[PBEsol, harmonic] cubic Ca2IrH6 in Fm-3m, No. 225, element: H: single-axis r.m.s. vibration amplitude of hydrogen at 298 K calculated with the PBEsol functional = 0.155 angstrom